Within PET-MAD-S 1.6 (machine-learned potential), ordered Mg<sub>0.75</sub>Zn<sub>0.25</sub>Se (R-3m) (remark: without LO-TO splitting) is found to have an ω<sub>max</sub>(Γ) of 336 cm⁻¹. Within r2SCAN meta-GGA, PNO (I212121) (-2% biaxial strain in the (010) plane) is found to have an a of 4.352 Å, a unit-cell edge length b of 4.776 Å, a lattice parameter c of 6.875 Å, a density ρ of 2.834 g/cm^3, an average nearest-neighbor distance of 1.568 Å and a min. N–1NN distance of 1.559 Å. Th4N4Br3Cl (I4mm) was studied in PET-MAD-S 1.6 (machine-learned potential), where its ΔE<sub>f</sub> equals -2.35 eV per atom. ordered Cd<sub>0.5</sub>Zn<sub>0.5</sub>S (P-4m2) (pressure: 1.5 GPa) was studied in PBE0, where its theoretical smallest direct gap equals 3.192 eV.